Computed values

Compound  Symmetry  System  Functional  Result
PdNiSn4  P4/mmm, tetragonal  under uniaxial strain of +1.5% in the [001] direction  DFT (LDA)  DOS within ~0.2 eV of EF 0.429 states/eV per atom
Zr2N2O  C2/m, monoclinic  (100) biaxial strain, ε = +1%  DFT-HSE06  computed band gap 2.8 eV
BaMgSeSO8  R3  at 5 GPa  DFT-HSE06  relative volume variation -8.072 %
BaMnSb2O8  C2/m, monoclinic  parallel spins  DFT (LDA)  V/N 14 A^3/atom